Computed values

We ran DFT-r2SCAN on cubic Cu3TiTe4 (P-43m, no. 215) and found that its r2SCAN electron-phonon resistivity at 300 K in the lowest-resistivity direction is 125.57 μΩ·cm. We ran DFT-r2SCAN on rhombohedral Li2MnWO6 (R3, no. 146) and found that its cell volume per atom is 10.1 Å3/atom. We ran DFT-r2SCAN on tetragonal Pt4Zn3Al (I4/mmm, no. 139) and found that its room-temperature resistivity is 3.9 μΩ·cm. We ran PBEsol, with the gap widened to HSE06's on trigonal SrZn2P2 (P-3m1, no. 164) (carriers: both) and found that its high-frequency dielectric constant with the band gap corrected to the HSE06 value is 9.8 and its static permittivity ε_s (HSE06-corrected band gap) is 18.4. When the O_{i} defect in B2 CaHg is calculated with DFT-r2SCAN, the O binding energy (one added atom) is 3.59 eV, the volume occupied by a single inserted O atom is 4.2 Å3 and the net cell magnetic moment change ΔM for one added O atom is 0.00 Bohr magnetons. We ran anisotropic Eliashberg theory in PBEsol on AlB2-type yttrium diboride and found that its T_c (aniso. Eliashberg) is 0.6 K. When cubic Zr3Pb (Pm-3n, no. 223) is calculated with DFT-r2SCAN, the calculated energy band gap is 0.00 eV. In the lab, Zr3Pb (Pm-3n) shows a band gap of 0 eV (A15, a metal, no gap). When TlSe-type thallium indium telluride is calculated with DFT-HSE06, the calculated lowest direct bandgap is 1.21 eV. We ran DFT-r2SCAN on KAlO2 (Fd-3m) and found that its mass density is 2.56 g cm⁻³. When Mg3V2B2O4 (R-3m) is calculated with DFT-r2SCAN, the heat of formation is -2.15 eV per atom. We ran r2SCAN, of the electrons alone, at long wavelengths on trigonal SrLa4Ti4O15 (P321, no. 150) and found that its refractive index n is 2.361 and its linear birefringence is 0.096. When K8Li6Be6GeF30 (P3) is calculated with r2SCAN+rVV10, the cell volume per atom is 15.4 Å3/atom.